Crystal  Functional  Remark  Result
single W adatom on the Cu(111) surface whose outermost layer is one-quarter Au  transition-state theory on RPBE with r2SCAN+rVV10's prefactor  not checked against measurements; the added element's arrangement is assumed; the prefactor is assumed, and may be tenfold off  exchange frequency per pathway with a surface atom at 25 °C 63 s⁻¹; exchange frequency per pathway with a surface atom at 100 °C 7700 s⁻¹; exchange frequency per pathway with a surface atom at 250 °C 1.8e+06 s⁻¹; exchange frequency per pathway with a surface atom at 400 °C 3.8e+07 s⁻¹
individual Pb atom on the (100) surface of Pd  transition-state theory on PBEsol  the same calculation in r2SCAN+rVV10 missed its lab check on barriers; the prefactor is assumed, and may be tenfold off  exchange frequency per pathway with a surface atom at 25 °C 2.6e-07 s⁻¹; exchange frequency per pathway with a surface atom at 100 °C 0.0016 s⁻¹; exchange frequency per pathway with a surface atom at 250 °C 33 s⁻¹; exchange frequency per pathway with a surface atom at 400 °C 8200 s⁻¹
single Co adatom on one layer of pseudomorphic Cu on Pt(111)  transition-state theory on r2SCAN+rVV10  not checked against measurements; it's partly embedded in the top layer; the added element's arrangement is assumed; the prefactor is assumed, and may be tenfold off; only a scale, as the barrier is under 3 kT  exchange frequency per pathway with a surface atom at 250 °C 2.4e+11 s⁻¹; exchange frequency per pathway with a surface atom at 400 °C 4.6e+11 s⁻¹
a single Ti adatom on Au(111)  transition-state theory on RPBE with r2SCAN+rVV10's prefactor  the same calculation in r2SCAN+rVV10 missed its lab check on barriers; the adatom is metastable, as it's lower once it enters or rearranges the surface; the prefactor is assumed, and may be tenfold off  exchange frequency per pathway with a surface atom at 25 °C 3e+10 s⁻¹; exchange frequency per pathway with a surface atom at 100 °C 7.5e+10 s⁻¹
a single Mo adatom on Al(111) with Mg in a quarter of its top layer  transition-state theory on RPBE with r2SCAN+rVV10's prefactor  not checked against measurements; the adatom is metastable, as it's lower once it enters or rearranges the surface; functionals disagree on its spin; the added element's arrangement is assumed; the prefactor is assumed, and may be tenfold off  exchange frequency per pathway with a surface atom at 25 °C 2e+06 s⁻¹; exchange frequency per pathway with a surface atom at 100 °C 3.5e+07 s⁻¹; exchange frequency per pathway with a surface atom at 250 °C 9.1e+08 s⁻¹; exchange frequency per pathway with a surface atom at 400 °C 5.5e+09 s⁻¹
a single Mn adatom on Fe(100)  transition-state theory on RPBE  the same calculation in r2SCAN+rVV10 missed its lab check on barriers; functionals disagree on its spin; the prefactor is assumed, and may be tenfold off  exchange frequency per pathway with a surface atom at 25 °C 830000 s⁻¹; exchange frequency per pathway with a surface atom at 100 °C 1.6e+07 s⁻¹; exchange frequency per pathway with a surface atom at 250 °C 4.6e+08 s⁻¹; exchange frequency per pathway with a surface atom at 400 °C 3e+09 s⁻¹
single W adatom on the Ta(110) surface whose outermost layer is one-quarter Ir  transition-state theory on PBEsol with r2SCAN+rVV10's prefactor  not checked against measurements; the added element's arrangement is assumed; the prefactor is assumed, and may be tenfold off  exchange frequency per pathway with a surface atom at 25 °C 6.1e-10 s⁻¹; exchange frequency per pathway with a surface atom at 100 °C 1.5e-05 s⁻¹; exchange frequency per pathway with a surface atom at 250 °C 1.5 s⁻¹; exchange frequency per pathway with a surface atom at 400 °C 900 s⁻¹
individual Fe atom on the (100) surface of Ir  transition-state theory on RPBE with r2SCAN+rVV10's prefactor  the same calculation in r2SCAN+rVV10 missed its lab check on barriers; the prefactor is assumed, and may be tenfold off  exchange frequency per pathway with a surface atom at 25 °C 1.8e-09 s⁻¹; exchange frequency per pathway with a surface atom at 100 °C 3.6e-05 s⁻¹; exchange frequency per pathway with a surface atom at 250 °C 2.9 s⁻¹; exchange frequency per pathway with a surface atom at 400 °C 1500 s⁻¹
a single Hf adatom on Rh(110)  transition-state theory on PBEsol  the same calculation in r2SCAN+rVV10 missed its lab check on barriers; the adatom is metastable, as it's lower once it enters or rearranges the surface; the prefactor is assumed, and may be tenfold off  exchange frequency per pathway with a surface atom at 25 °C 9100 s⁻¹; exchange frequency per pathway with a surface atom at 100 °C 390000 s⁻¹; exchange frequency per pathway with a surface atom at 250 °C 2.8e+07 s⁻¹; exchange frequency per pathway with a surface atom at 400 °C 3e+08 s⁻¹
single Co adatom on the Mo(110) surface whose outermost layer is one-quarter Cu  transition-state theory on RPBE  not checked against measurements; functionals disagree on its spin; the added element's arrangement is assumed; the prefactor is assumed, and may be tenfold off  exchange frequency per pathway with a surface atom at 25 °C 0.39 s⁻¹; exchange frequency per pathway with a surface atom at 100 °C 220 s⁻¹; exchange frequency per pathway with a surface atom at 250 °C 330000 s⁻¹; exchange frequency per pathway with a surface atom at 400 °C 2e+07 s⁻¹
individual Pd atom on the (100) surface of Ag  transition-state theory on RPBE with r2SCAN+rVV10's prefactor  the same calculation in r2SCAN+rVV10 missed its lab check on barriers; the prefactor is assumed, and may be tenfold off  exchange frequency per pathway with a surface atom at 25 °C 16000 s⁻¹; exchange frequency per pathway with a surface atom at 100 °C 750000 s⁻¹; exchange frequency per pathway with a surface atom at 250 °C 5.9e+07 s⁻¹; exchange frequency per pathway with a surface atom at 400 °C 6.6e+08 s⁻¹